First-principles data

Sr3ZnMg3Si2 [#189]
functional: revTPSS
formation energy per atom: -0.30 eV atom⁻¹

MgSbS2I [#12]
functional: DFT (PBEsol)
aggregate shear-wave velocity VS: 2.329 km/s
Debye temperature ΘD from the average sound velocity: 265.2 K

ZrTa2N [#129]
functional: DFT (PBEsol)
minimum optical phonon frequency ω_min at the Γ point (imaginary modes negative): 74.76 cm^-1

ScGaAl2N4 [#25], biaxially strained by +3% in the (001) plane
functional: DSH
calculated VBM–CBM gap: 4.37 eV